Calculated properties

Sc5Ir4Pd(110) surface (P4/mmm), 4.5 Å film; hybrid DFT (HSE06); work function φ: 3.80 eV
Hf3Zr9O4 (R32), S_O defect (next to 3 Hf and 3 Zr), 1 in 8; r²SCAN+D3(BJ); DOS within ~0.4 eV of EF: 0.541 states/eV per atom
Mg6NiO8 (Fm-3m); HSE12; bulk modulus: 160 GPa
G-phase MnAl12, Cr_Mn defect, 1 in 4; r²SCAN+rVV10; energy of substitution: 0.27 eV
SrCaPt8B2 (P-31m), neutral Pt-on-B antisite, 36-atom cell, from the pure elements; PET-OMAD-S (machine-learned potential); formation enthalpy: 3.47 eV
BeTlBr3 (C2/m), (001) surface, 10.8 Å film; DFT (PBEsol); γ_surf: 0.03 J/m2
CoFe (P-6m2); DFT (r2SCAN); DOS within ~0.4 eV of EF: 0.979 states/eV per atom; DOS spin polarization near EF: -73.56 %; highest spin moment of any atom: 2.757 μB; vs measured: Fe0.5Co0.5 (B2, Pm-3m): ordered moment 3 μB (for Fe, ordered alloy, approximate value, polarised neutron diffraction)
La2Zn4SnGe3 (C222), Al substituting for Ge (4-fold site), 1 in 9; DFT (PBEsol); energy of substitution: -0.16 eV